Computed values

[PBE+D3(BJ)] tetragonal BiOBr (P4/nmm), +0.8% biaxial strain in the (001) plane: out-of-plane strain normal to (001) = -1.360 %
[PBE] CoPtNi2Al4 (I4/mmm), -1.5% biaxial strain in the (001) plane: out-of-plane strain normal to (001) = 2.302 %
[PBEsol] InGa2As3 (I-4m2), -1.2% biaxial strain in the (001) plane: out-of-plane strain normal to (001) = 1.080 %
[PBE] Hf₃ZrO₈ (P4̄2m), (001)-plane biaxial strain: +2.4%: out-of-plane strain normal to (001) = -0.863 %
[r²SCAN] YTaO4 (I-4m2), +1.6% biaxial strain in the (001) plane: out-of-plane strain normal to (001) = -1.857 %
[PBEsol] ZrNbN₂ (P4/mmm), (001)-plane biaxial strain: -4.5%: out-of-plane strain normal to (001) = 1.775 %
[PBE] Ba2CaTi3O9 (P4/mmm), +0.5% biaxial strain in the (001) plane: out-of-plane strain normal to (001) = -0.341 %
[LDA] TiWZn₆ (P4/mmm), (001)-plane biaxial strain: +2%: out-of-plane strain normal to (001) = -2.007 %
[rev-vdW-DF2] FeZnTe₂ (P4̄m2), (001)-plane biaxial strain: +2.4%: out-of-plane strain normal to (001) = -2.124 %
[r²SCAN] Ru₅Cu₂Al₇ (P4/mmm), (001)-plane biaxial strain: +0.8%: out-of-plane strain normal to (001) = -0.593 %
[PBE] β-cristobalite silicon dioxide (I4̄2d), (001)-plane biaxial strain: +1%: out-of-plane strain normal to (001) = -0.349 %
[PBEsol] La4310 (I4/mmm), (001)-plane biaxial strain: +1.6%: out-of-plane strain normal to (001) = -1.423 %